Relaxed structures from a DFT study of interstitial Zr at the Frank partial of interstitial type in Si (Fd-3m)

They can include metastable forms and reference structures, such as a clean host or a free molecule. Learned potentials proposed many of the starting structures, and made any amorphous part.

The defect in the dipole's cell (Si624Zr, charge +1, net moment 1 μB), relaxed in r2SCAN:
625
Lattice="20.0514 -20.3168 -0.0005 20.2121 20.3168 -0.0013 0 0 15.3992" pbc="T T T"
Si 25.362 -12.385 0.019
Si 18.648 -9.755 0.019
Si 14.115 -9.164 0.006
Si 20.897 -9.007 0.037
Si 14.131 -6.772 0.043
Si 25.557 6.792 0.036
Si 18.799 9.018 0.036
Si 25.577 9.183 0
Si 21.047 9.77 0.015
Si 14.353 12.381 0.032
Si 25.377 -10.04 0.054
Si 27.664 -9.506 0.096
Si 27.665 -7.117 0.11
Si 20.919 -6.655 0.073
Si 29.946 -6.561 0.122
Si 23.199 -5.965 0.091
Si 16.365 -5.898 0.065
Si 23.227 -3.587 0.131
Si 16.376 -3.518 0.114
Si 11.796 -2.813 0.119
Si 18.653 -2.737 0.121
Si 21.031 2.752 0.117
Si 27.894 2.843 0.101
Si 23.308 3.535 0.105
Si 16.447 3.603 0.133
Si 23.324 5.915 0.059
Si 16.493 5.978 0.095
Si 9.775 6.563 0.128
Si 18.771 6.668 0.073
Si 12.04 7.139 0.115
Si 12.04 9.52 0.101
Si 14.326 10.041 0.06
Si 29.937 -4.153 0.155
Si 25.508 -2.865 0.168
Si 18.705 -0.365 0.182
Si 25.559 -0.442 0.227
Si 20.98 0.38 0.177
Si 14.161 2.894 0.162
Si 9.756 4.166 0.174
Si 27.86 0.325 0.336
Si 14.17 0.472 0.274
Si 11.911 -0.295 0.423
Si 8.304 -1.339 1.476
Si 31.454 1.364 1.546
Si 6.017 -1.135 1.603
Si 33.732 1.189 1.648
Si 5.955 1.126 1.661
Si 3.846 1.958 1.747
Si 22.1 18.351 1.741
Si 19.754 -19.144 1.763
Si 17.564 -15.99 1.847
Si 6.388 -4.77 1.843
Si 8.505 -3.636 1.841
Si 35.883 -1.96 1.763
Si 33.798 -1.067 1.789
Si 37.82 1.985 1.753
Si 22.135 16.009 1.837
Si 19.956 19.162 1.765
Si 24.119 -16.059 1.873
Si 19.759 -15.2 1.861
Si 13.084 -13.201 1.875
Si 26.442 -13.249 1.943
Si 19.756 -12.868 1.901
Si 15.267 -12.227 1.894
Si 21.99 -12.14 1.92
Si 15.272 -9.871 1.928
Si 10.807 -9.575 1.895
Si 17.501 -9.016 1.947
Si 10.854 -7.196 1.89
Si 33.332 -4.753 1.912
Si 35.626 -4.255 1.868
Si 31.196 3.666 1.851
Si 6.363 4.742 1.899
Si 33.314 4.79 1.851
Si 28.835 7.215 1.894
Si 22.194 9.032 1.942
Si 28.885 9.593 1.894
Si 24.422 9.89 1.922
Si 17.714 12.149 1.923
Si 24.432 12.247 1.887
Si 19.945 12.882 1.898
Si 26.616 13.22 1.868
Si 19.942 15.213 1.857
Si 28.739 -10.437 2.025
Si 22.01 -9.805 1.959
Si 24.286 -9.177 1.98
Si 31.005 -7.5 2.042
Si 24.308 -6.814 2.011
Si 17.516 -6.655 1.986
Si 26.589 -6.192 2.036
Si 12.975 -6.032 1.971
Si 19.778 -5.879 2.002
Si 12.963 -3.595 2.034
Si 19.805 -3.516 2.042
Si 15.222 -2.737 2.045
Si 24.466 2.754 2.034
Si 19.877 3.53 2.038
Si 26.723 3.616 2.018
Si 19.913 5.893 2
Si 26.714 6.052 1.963
Si 13.106 6.206 2.044
Si 22.174 6.67 1.98
Si 15.387 6.821 2.018
Si 8.693 7.499 2.037
Si 15.413 9.183 1.987
Si 17.686 9.814 1.959
Si 10.955 10.439 2.028
Si 13.257 13.239 1.95
Si 26.624 -3.786 2.067
Si 28.902 -3.13 2.118
Si 22.09 -2.782 2.058
Si 22.136 -0.407 2.099
Si 17.563 0.422 2.113
Si 24.412 0.357 2.135
Si 17.59 2.798 2.06
Si 10.789 3.158 2.133
Si 13.067 3.799 2.078
Si 15.299 -0.341 2.171
Si 28.843 -0.695 2.377
Si 10.875 0.72 2.423
Si 8.827 -0.068 3.338
Si 30.862 0.083 3.376
Si 5.043 -1.927 3.551
Si 32.518 -1.591 3.628
Si 7.154 1.597 3.581
Si 34.684 1.963 3.602
Si 20.761 -18.34 3.695
Si 2.89 -1.156 3.656
Si 36.865 -1.142 3.69
Si 2.847 1.156 3.673
Si 36.829 1.173 3.675
Si 18.948 18.352 3.694
Si 20.833 -15.998 3.783
Si 23.049 -15.26 3.801
Si 16.473 -15.219 3.779
Si 16.434 -12.899 3.816
Si 23.078 -12.946 3.843
Si 18.647 -12.094 3.831
Si 11.954 -10.234 3.821
Si 9.707 -6.543 3.805
Si 5.185 -4.216 3.758
Si 9.727 -4.152 3.788
Si 32.24 -3.88 3.821
Si 7.444 3.883 3.82
Si 29.963 4.164 3.797
Si 34.515 4.25 3.773
Si 29.986 6.555 3.807
Si 32.121 7.718 3.803
Si 25.578 9.182 3.849
Si 27.74 10.245 3.821
Si 21.055 12.111 3.826
Si 27.786 12.61 3.798
Si 23.265 12.922 3.807
Si 16.62 12.954 3.843
Si 23.229 15.243 3.766
Si 16.646 15.267 3.799
Si 18.863 16.011 3.776
Si 25.358 -12.39 3.869
Si 25.371 -10.046 3.904
Si 18.649 -9.754 3.869
Si 27.655 -9.517 3.946
Si 14.114 -9.166 3.856
Si 20.898 -9.006 3.886
Si 14.131 -6.774 3.893
Si 20.92 -6.656 3.922
Si 23.2 -5.966 3.939
Si 16.365 -5.899 3.914
Si 23.324 5.913 3.907
Si 16.492 5.978 3.945
Si 18.77 6.668 3.921
Si 25.558 6.79 3.885
Si 18.799 9.018 3.886
Si 12.038 9.522 3.95
Si 21.046 9.771 3.864
Si 14.323 10.049 3.908
Si 14.344 12.392 3.877
Si 27.65 -7.134 3.959
Si 29.914 -6.555 3.973
Si 29.925 -4.156 4.012
Si 23.239 -3.591 3.975
Si 16.375 -3.519 3.963
Si 25.526 -2.878 3.999
Si 11.796 -2.813 3.968
Si 18.652 -2.738 3.969
Si 18.707 -0.366 4.025
Si 20.983 0.379 4.015
Si 21.031 2.751 3.965
Si 27.889 2.831 3.953
Si 14.161 2.893 4.011
Si 23.308 3.533 3.952
Si 16.446 3.603 3.982
Si 9.756 4.166 4.024
Si 9.775 6.563 3.977
Si 12.039 7.141 3.965
Si 25.52 -0.457 4.098
Si 14.169 0.472 4.122
Si 27.783 0.31 4.236
Si 11.91 -0.296 4.272
Si 8.305 -1.339 5.325
Si 31.383 1.348 5.375
Si 6.018 -1.135 5.453
Si 33.748 -1.112 5.53
Si 5.955 1.126 5.511
Si 33.67 1.149 5.479
Si 19.754 -19.145 5.62
Si 35.854 -1.95 5.607
Si 3.845 1.958 5.598
Si 37.82 1.983 5.612
Si 22.099 18.35 5.591
Si 19.954 19.161 5.614
Si 24.119 -16.059 5.723
Si 17.562 -15.992 5.699
Si 19.757 -15.201 5.712
Si 13.078 -13.205 5.727
Si 15.262 -12.231 5.744
Si 10.807 -9.579 5.746
Si 10.855 -7.199 5.739
Si 6.389 -4.769 5.691
Si 33.332 -4.739 5.746
Si 35.627 -4.249 5.72
Si 8.505 -3.635 5.69
Si 31.185 3.649 5.702
Si 6.363 4.742 5.748
Si 33.303 4.786 5.704
Si 28.841 7.2 5.746
Si 28.888 9.582 5.745
Si 24.432 12.25 5.734
Si 19.944 12.882 5.747
Si 26.615 13.223 5.717
Si 19.941 15.213 5.704
Si 22.135 16.008 5.686
Si 26.441 -13.25 5.793
Si 19.754 -12.87 5.752
Si 21.989 -12.142 5.771
Si 15.271 -9.874 5.778
Si 22.008 -9.807 5.809
Si 24.283 -9.18 5.83
Si 17.499 -9.018 5.797
Si 17.514 -6.657 5.835
Si 12.974 -6.034 5.821
Si 19.911 5.893 5.847
Si 26.713 6.049 5.812
Si 22.172 6.671 5.827
Si 22.193 9.032 5.79
Si 15.411 9.188 5.834
Si 17.686 9.816 5.807
Si 24.419 9.894 5.768
Si 17.712 12.151 5.769
Si 13.25 13.254 5.795
Si 28.738 -10.438 5.874
Si 30.997 -7.491 5.884
Si 24.302 -6.817 5.862
Si 26.582 -6.198 5.885
Si 19.776 -5.882 5.85
Si 26.612 -3.79 5.917
Si 12.962 -3.596 5.883
Si 19.804 -3.518 5.888
Si 22.09 -2.786 5.901
Si 15.221 -2.738 5.894
Si 22.111 -0.409 5.948
Si 17.589 2.797 5.907
Si 24.458 2.752 5.883
Si 19.875 3.53 5.885
Si 26.718 3.612 5.867
Si 13.068 3.799 5.928
Si 13.107 6.205 5.892
Si 15.386 6.824 5.867
Si 8.693 7.499 5.887
Si 10.952 10.445 5.875
Si 28.89 -3.143 5.974
Si 15.298 -0.342 6.018
Si 17.562 0.421 5.957
Si 24.373 0.356 5.989
Si 10.79 3.158 5.983
Si 28.804 -0.703 6.256
Si 10.877 0.72 6.272
Si 8.829 -0.068 7.188
Si 30.835 0.072 7.24
Si 5.043 -1.927 7.4
Si 32.513 -1.589 7.42
Si 7.156 1.597 7.429
Si 34.635 1.937 7.432
Si 20.763 -18.34 7.547
Si 2.889 -1.157 7.506
Si 36.856 -1.141 7.528
Si 2.849 1.156 7.524
Si 36.796 1.172 7.52
Si 18.941 18.354 7.54
Si 20.834 -15.998 7.632
Si 16.463 -15.23 7.628
Si 5.186 -4.217 7.607
Si 9.727 -4.152 7.638
Si 34.505 4.23 7.62
Si 27.786 12.611 7.646
Si 23.231 15.241 7.615
Si 16.655 15.267 7.641
Si 18.869 16.012 7.625
Si 23.05 -15.26 7.651
Si 16.427 -12.908 7.666
Si 23.078 -12.947 7.692
Si 25.358 -12.391 7.718
Si 18.641 -12.1 7.68
Si 11.953 -10.236 7.672
Si 18.645 -9.759 7.719
Si 14.113 -9.168 7.706
Si 20.894 -9.01 7.736
Si 14.13 -6.775 7.742
Si 9.707 -6.542 7.654
Si 32.233 -3.874 7.659
Si 7.445 3.883 7.67
Si 29.966 4.141 7.657
Si 29.99 6.54 7.665
Si 25.55 6.802 7.725
Si 32.118 7.715 7.655
Si 18.8 9.017 7.733
Si 25.575 9.189 7.694
Si 21.047 9.77 7.713
Si 27.74 10.247 7.667
Si 21.055 12.11 7.674
Si 14.341 12.399 7.718
Si 23.266 12.92 7.657
Si 16.62 12.954 7.69
Si 25.37 -10.047 7.753
Si 27.654 -9.519 7.795
Si 27.647 -7.137 7.806
Si 20.915 -6.659 7.772
Si 29.911 -6.556 7.822
Si 23.194 -5.97 7.789
Si 16.363 -5.901 7.764
Si 23.228 -3.594 7.823
Si 16.373 -3.521 7.811
Si 25.509 -2.88 7.844
Si 11.797 -2.813 7.818
Si 18.649 -2.739 7.816
Si 21.024 2.752 7.812
Si 27.876 2.832 7.804
Si 23.299 3.537 7.798
Si 16.447 3.601 7.831
Si 23.32 5.917 7.754
Si 16.493 5.977 7.793
Si 9.776 6.563 7.827
Si 18.771 6.667 7.771
Si 12.04 7.14 7.812
Si 12.039 9.522 7.793
Si 14.322 10.054 7.757
Si 29.919 -4.158 7.869
Si 25.484 -0.458 7.939
Si 18.695 -0.367 7.874
Si 20.964 0.38 7.863
Si 14.162 2.893 7.861
Si 9.757 4.166 7.874
Si 14.172 0.472 7.972
Si 11.912 -0.295 8.122
Si 27.731 0.318 8.086
Si 8.306 -1.339 9.175
Si 6.019 -1.136 9.303
Si 33.771 -1.099 9.298
Si 33.653 1.161 9.348
Si 31.357 1.269 9.293
Si 5.959 1.126 9.361
Si 3.851 1.958 9.447
Si 22.096 18.35 9.439
Si 19.743 -19.144 9.465
Si 17.561 -15.995 9.546
Si 6.388 -4.769 9.541
Si 8.505 -3.636 9.54
Si 35.869 -1.953 9.458
Si 37.804 1.98 9.455
Si 22.139 16.008 9.535
Si 19.95 19.162 9.459
Si 24.12 -16.058 9.572
Si 19.757 -15.203 9.561
Si 13.073 -13.22 9.576
Si 26.443 -13.249 9.642
Si 19.752 -12.872 9.601
Si 15.257 -12.238 9.594
Si 21.987 -12.144 9.62
Si 15.268 -9.879 9.628
Si 10.806 -9.575 9.594
Si 17.496 -9.021 9.646
Si 10.854 -7.196 9.589
Si 33.351 -4.732 9.563
Si 35.646 -4.251 9.567
Si 31.179 3.6 9.568
Si 6.364 4.742 9.598
Si 33.291 4.765 9.551
Si 28.836 7.209 9.59
Si 22.194 9.032 9.641
Si 28.886 9.589 9.592
Si 24.421 9.89 9.62
Si 17.713 12.147 9.615
Si 24.432 12.247 9.585
Si 19.945 12.881 9.595
Si 26.616 13.221 9.566
Si 13.254 13.254 9.646
Si 19.948 15.212 9.551
Si 28.74 -10.438 9.722
Si 22.006 -9.809 9.658
Si 24.281 -9.183 9.68
Si 31.005 -7.501 9.722
Si 24.298 -6.821 9.711
Si 17.511 -6.659 9.685
Si 26.578 -6.201 9.731
Si 12.975 -6.033 9.67
Si 19.772 -5.883 9.7
Si 12.963 -3.596 9.733
Si 19.796 -3.52 9.737
Si 22.078 -2.785 9.746
Si 15.223 -2.737 9.745
Si 24.447 2.758 9.727
Si 19.876 3.53 9.737
Si 26.698 3.646 9.698
Si 19.912 5.893 9.698
Si 26.702 6.07 9.65
Si 13.107 6.206 9.741
Si 22.173 6.671 9.679
Si 15.387 6.822 9.715
Si 8.695 7.499 9.737
Si 15.413 9.185 9.679
Si 17.687 9.813 9.655
Si 10.957 10.437 9.722
Si 26.595 -3.797 9.76
Si 28.862 -3.137 9.822
Si 22.09 -0.408 9.793
Si 17.564 0.421 9.812
Si 24.341 0.36 9.826
Si 17.59 2.797 9.759
Si 10.79 3.158 9.833
Si 13.069 3.799 9.777
Si 15.299 -0.342 9.87
Si 28.746 -0.692 10.072
Si 10.877 0.72 10.122
Si 8.829 -0.068 11.038
Si 5.042 -1.928 11.249
Si 32.665 -1.602 11.248
Si 30.754 -0.022 11.181
Si 7.157 1.597 11.28
Si 34.644 1.942 11.291
Si 20.765 -18.34 11.389
Si 2.888 -1.157 11.354
Si 36.857 -1.14 11.384
Si 2.85 1.156 11.369
Si 36.802 1.172 11.376
Si 18.943 18.354 11.389
Si 20.835 -15.997 11.481
Si 23.052 -15.259 11.5
Si 16.468 -15.227 11.476
Si 16.429 -12.906 11.515
Si 23.08 -12.945 11.542
Si 18.642 -12.099 11.53
Si 11.953 -10.234 11.519
Si 9.706 -6.542 11.504
Si 5.185 -4.217 11.457
Si 9.727 -4.152 11.488
Si 32.265 -3.942 11.519
Si 7.445 3.883 11.52
Si 29.955 4.16 11.499
Si 34.51 4.235 11.463
Si 29.985 6.553 11.508
Si 32.118 7.718 11.501
Si 25.576 9.184 11.549
Si 27.739 10.247 11.517
Si 21.055 12.11 11.524
Si 27.785 12.611 11.496
Si 16.627 12.947 11.538
Si 23.266 12.92 11.507
Si 23.23 15.241 11.466
Si 16.669 15.259 11.487
Si 18.878 16.011 11.472
Si 25.361 -12.387 11.568
Si 25.374 -10.043 11.602
Si 18.645 -9.758 11.568
Si 27.662 -9.513 11.644
Si 14.113 -9.166 11.555
Si 20.893 -9.01 11.586
Si 14.13 -6.774 11.592
Si 20.914 -6.659 11.622
Si 23.192 -5.969 11.637
Si 16.364 -5.9 11.614
Si 27.848 2.876 11.623
Si 23.322 5.916 11.607
Si 16.493 5.978 11.643
Si 18.771 6.667 11.621
Si 25.555 6.794 11.583
Si 18.8 9.017 11.584
Si 12.041 9.521 11.644
Si 21.047 9.77 11.563
Si 14.326 10.046 11.602
Si 14.35 12.389 11.564
Si 27.659 -7.127 11.652
Si 29.944 -6.585 11.673
Si 29.89 -4.188 11.703
Si 23.215 -3.591 11.669
Si 16.375 -3.519 11.663
Si 25.489 -2.863 11.672
Si 11.797 -2.813 11.668
Si 18.652 -2.738 11.669
Si 18.701 -0.366 11.731
Si 20.973 0.38 11.724
Si 21.027 2.752 11.666
Si 14.162 2.893 11.712
Si 23.304 3.536 11.653
Si 16.447 3.602 11.682
Si 9.757 4.166 11.724
Si 9.776 6.564 11.677
Si 12.041 7.14 11.663
Si 25.457 -0.44 11.768
Si 14.172 0.472 11.824
Si 27.665 0.4 11.86
Si 11.912 -0.295 11.973
Si 8.304 -1.339 13.025
Si 31.336 1.349 13.103
Si 6.017 -1.136 13.152
Si 33.815 -1.085 13.227
Si 5.956 1.126 13.209
Si 33.634 1.175 13.195
Si 19.758 -19.145 13.311
Zr 31.036 -2.04 13.287
Si 35.895 -1.972 13.318
Si 3.847 1.959 13.295
Si 37.825 1.983 13.299
Si 22.098 18.349 13.288
Si 19.952 19.161 13.31
Si 24.12 -16.058 13.422
Si 17.564 -15.992 13.395
Si 19.759 -15.202 13.41
Si 13.081 -13.197 13.424
Si 15.265 -12.227 13.443
Si 10.807 -9.576 13.444
Si 10.854 -7.197 13.438
Si 6.388 -4.769 13.391
Si 33.375 -4.777 13.442
Si 35.656 -4.266 13.409
Si 8.505 -3.636 13.39
Si 31.192 3.672 13.412
Si 6.364 4.743 13.448
Si 33.309 4.795 13.396
Si 28.837 7.21 13.441
Si 28.886 9.59 13.441
Si 24.432 12.247 13.436
Si 19.946 12.882 13.446
Si 26.615 13.222 13.416
Si 19.944 15.213 13.406
Si 22.137 16.008 13.387
Si 26.443 -13.248 13.492
Si 19.753 -12.871 13.45
Si 21.988 -12.144 13.469
Si 15.272 -9.871 13.477
Si 22.004 -9.811 13.508
Si 24.28 -9.188 13.529
Si 17.5 -9.016 13.496
Si 17.515 -6.655 13.535
Si 12.975 -6.033 13.52
Si 19.912 5.893 13.55
Si 26.712 6.056 13.512
Si 22.173 6.67 13.53
Si 22.194 9.032 13.492
Si 15.413 9.185 13.532
Si 17.687 9.813 13.507
Si 24.421 9.891 13.471
Si 17.714 12.148 13.468
Si 13.273 13.218 13.502
Si 28.741 -10.435 13.574
Si 31.02 -7.506 13.59
Si 24.292 -6.828 13.559
Si 26.572 -6.218 13.581
Si 19.777 -5.88 13.551
Si 26.495 -3.818 13.609
Si 12.963 -3.596 13.583
Si 19.804 -3.516 13.59
Si 22.088 -2.781 13.605
Si 15.223 -2.737 13.595
Si 17.59 2.798 13.61
Si 24.459 2.756 13.584
Si 19.877 3.53 13.589
Si 26.716 3.623 13.569
Si 13.068 3.799 13.628
Si 13.107 6.206 13.592
Si 15.387 6.823 13.566
Si 8.694 7.5 13.587
Si 10.959 10.433 13.575
Si 28.739 -3.239 13.718
Si 22.114 -0.405 13.657
Si 15.3 -0.341 13.721
Si 17.565 0.422 13.665
Si 24.38 0.36 13.698
Si 10.79 3.158 13.683
Si 28.781 -0.637 13.76
Si 10.876 0.72 13.972
Si 8.827 -0.068 14.887
Si 30.792 0.112 14.997
Si 5.042 -1.928 15.099
Si 7.154 1.597 15.129
Si 34.673 1.951 15.117
Si 20.766 -18.339 15.241
Si 32.704 -1.573 15.241
Si 2.888 -1.157 15.204
Si 36.87 -1.138 15.239
Si 2.851 1.156 15.22
Si 36.824 1.174 15.213
Si 18.952 18.353 15.244
Si 20.835 -15.996 15.331
Si 16.471 -15.223 15.326
Si 5.186 -4.217 15.308
Si 9.727 -4.152 15.338
Si 34.514 4.241 15.313
Si 27.785 12.612 15.346
Si 23.23 15.241 15.318
Si 18.868 16.011 15.327
Si 23.052 -15.258 15.35
Si 16.432 -12.902 15.364
Si 23.082 -12.943 15.392
Si 18.645 -12.096 15.379
Si 11.954 -10.23 15.371
Si 9.706 -6.543 15.354
Si 32.306 -3.883 15.353
Si 7.444 3.883 15.369
Si 29.963 4.178 15.35
Si 29.986 6.566 15.361
Si 32.122 7.723 15.353
Si 27.739 10.247 15.367
Si 21.055 12.11 15.375
Si 16.627 12.948 15.394
Si 23.266 12.92 15.357
Si 16.655 15.261 15.351
